DFT results

crystal; theory; remark; result
exchange reaction Mo(CH₂CHCH₂)₄(g) + AlCl₃(g) → Mo(CH₂CHCH₂)₃Cl(g) + Al(CH₂CHCH₂)Cl₂(g); PBE0-D3(BJ)//ωB97X-D3(BJ); not checked against measurements; reaction enthalpy at 298 K 65.9 kJ/mol
gas-phase ligand exchange Ti(N(CH3)2)3Cp + AlCl3 → Ti(N(CH3)2)2CpCl + Al(N(CH3)2)Cl2; ωB97M-V//ωB97X-D3(BJ); not checked against measurements; "reaction enthalpy at 298 K -55.3 kJ/mol; Gibbs energy of reaction at 100 °C and 1 bar -56.6 kJ/mol; Gibbs energy of reaction at 200 °C and 1 bar -57.1 kJ/mol; Gibbs energy of reaction at 300 °C and 1 bar -57.7 kJ/mol; Gibbs energy of reaction at 400 °C and 1 bar -58.3 kJ/mol"